First-principles data

tetragonal VMo2 (No. 139)
functional: rev-vdW-DF2
density of states within about 0.2 eV of the Fermi level: 0.540 states/eV per atom
mean Fermi velocity: 6.790 10⁵ m/s

rhombohedral Sr2IrZn (No. 160), lanthanum dopant on a strontium site (LaSr) (site 1 of 2), 1 out of 14
functional: BLYP
density of states within about 0.4 eV of the Fermi level: 0.564 states/eV per atom

rhombohedral Ga2SeS (No. 160), 2D form, 3-layer
functional: SevenNet-0+D3(BJ) (machine-learned potential)
cleavage energy: 0.3 J/m²

cubic Ba2As (No. 225), neutral barium vacancy defect (VBa), 24 atoms per supercell
functional: PBEsol
density of states within about 0.4 eV of the Fermi level: 0.713 states/eV per atom